DFT results

Zn randomly substituted for Al in nickel monoaluminide (Pm-3m) (Al-site fraction 24%, overall site fraction 11.8/100) was studied in r2SCAN on PBEsol geometries, where its estimated relative weight of Ni states in the Fermi-level PDOS equals 90 %, its estimated relative weight of Al states in the Fermi-level PDOS equals 6 % and its estimated relative weight of Zn states in the Fermi-level PDOS equals 4 %.

Mo randomly substituted for Rh in metallic rhodium (Fm-3m) (c = 2.9/100 per lattice site) was studied in r2SCAN on PBEsol geometries, where its estimated relative weight of Rh states in the Fermi-level PDOS equals 98 % and its estimated relative weight of Mo states in the Fermi-level PDOS equals 2 %.